Calculated properties

- CsMgTlTe₂ [C2/m]: AM05 conduction-band effective mass 0.65 m₀
- BiGaTeO6 [P312]: TM conduction-band effective mass 0.47 m₀
- Ca₄SbTe₂Br [Cccm]: PBEsol (remark: doubtful) conduction-band effective mass 0.28 m₀
- Rb₂AgRhCl₆ [P3̄m1]: r2SCAN conduction-band effective mass 1.41 m₀
- VCoSi [R3̄m]: HSE06 conduction-band effective mass 3.08 m₀
- KCuSi₂ [P4/mmm]: v2-sregTM conduction-band effective mass 0.48 m₀
- RbSr₂TaO₅ [Immm]: MS-PBEl conduction-band effective mass 1.15 m₀
- In₆TeS₂Se₃ [Cm], isolated sheet, 1-layer-thick film: r2SCAN conduction-band effective mass 0.22 m₀
- Rb2CdNiF6 [Fm-3m]: PBEsol (remark: not the ground state) conduction-band effective mass 1.32 m₀
- Rb₂CdCl₂Br₂ [I4/mmm]: BEEF-vdW conduction-band effective mass 0.46 m₀
- Cd₄ZnSe₂S₃ [P1]: r2SCAN conduction-band effective mass 0.13 m₀
- CdSnGe₂O₆ [C2/c]: r2SCAN conduction-band effective mass 0.93 m₀
- MgZnAg₄Si₂S₈ [Amm2]: BLYP conduction-band effective mass 0.22 m₀
- CoS2O6F2 [P-3], sheet, 2 layers: r2SCAN+rVV10 conduction-band effective mass 6.84 m₀
- LiSr₄TaNb₂O₁₂ [I4/mmm]: mBEEF conduction-band effective mass 0.89 m₀
- CuC4N2H4Cl2 [C2/m]: rVV10 (remark: doubtful) conduction-band effective mass 2.57 m₀